DFT results

* a-SiOCN containing 11 at.% H (Si₄₀O₄₀N₁₈C₁₀H₁₄ cell), one CO2 molecule, at one cell's bottleneck, in a ring of 10 Si, 3 C and 7 O atoms, centred 1.48 Å from the nearest atom of the undisturbed glass, closest contact O to H 2.06 Å: PBE0-D3(BJ) on r2SCAN+rVV10 geometries (remark: not checked against measurements; the glass is a bond-switching model; for the intact gas, which may also react with the glass) activation energy of permeability (peak of the lowest-barrier path across the glass, gas-phase reference) 0.68 eV, activation energy for diffusion, from the most stable site to the top of the easiest path through the glass 1.20 eV
* baddeleyite-type hafnium oxide, S_O center, on the O site with 3 Hf neighbours at a mean 2.08 Å, net spin 1 μB at charge +5 and 0 μB at charge +4: r2SCAN meta-GGA (remark: it has rearranged away from the named sites; one charge is never the lowest (negative U); the same atoms are lower as another defect; an unsure charge correction; one charge would lose its carrier to a band; such values missed their lab check) accepting-mode phonon energy ħΩ for charge state +5, along the +5/+4 configuration coordinate 30 meV, relaxation energy in charge state +4, from the equilibrium geometry of charge state +5 1.19 eV, Huang–Rhys factor S for relaxation in charge state +4 from the geometry of charge state +5 44, accepting-mode phonon energy ħΩ for charge state +4, along the +5/+4 configuration coordinate 22 meV, emission FWHM at 0 K for electron capture in charge state +5 0.48 eV